DFT results

PBEsol+DMFT predicts that cubic FeGaGe (F-43m) has a long-time d-shell moment in the paramagnet (maximum over sites) of 0.644 μB, a largest unscreened (instantaneous) d-shell local moment of 1.798 μB and a m*/m_band of 1.651. DFT-PBEsol predicts that orthorhombic ordered In0.25Al0.75Sb (Amm2) has a cell volume per atom of 30.4 Å^3/atom.